Calculated properties

a-Ge9Si10As27Se54 / r2SCAN+rVV10 (remark: a learned potential made the glass) / mean Born effective charge of arsenic: 0.80 e / mean Born effective charge of germanium: 2.18 e / mean Born effective charge of selenium: -1.20 e / mean Born effective charge of silicon: 2.39 e
amorphous Ge31Se46S23 / r2SCAN+rVV10 (remark: a learned potential made the glass) / harmonic heat capacity at 500 K: 0.365 J/(g K) / harmonic heat capacity at 600 K: 0.368 J/(g K)